PET-OMat-S (machine-learned potential) predicts that D024 TiPt3 (P63/mmc) (+2.25% shear strain between [0001] and [11-20]) has an energy relative to the unstrained cell of 2.062 meV/atom and a shear stress of 1.922 GPa. MACE-MPA-0 (machine-learned potential) predicts that wolframite-type MnMoO4 (P2/c) (-2.25% biaxial strain in the (001) plane) has an energy relative to the unstrained cell of 7.441 meV/atom and a mean in-plane stress, positive in tension of -4.547 GPa. PBEsol gives CdPbSTe (#160) ((0001) plane strained biaxially by -1.5%) an energy relative to the unstrained cell of 3.325 meV/atom and a mean in-plane stress, positive in tension of -1.341 GPa. PET-OMat-S (machine-learned potential) predicts that the barium copper oxide BaCu3O4 (#65) (-0.75% uniaxial strain parallel to [100]) has an energy relative to the unstrained cell of 0.511 meV/atom and a uniaxial stress, positive in tension of -1.401 GPa.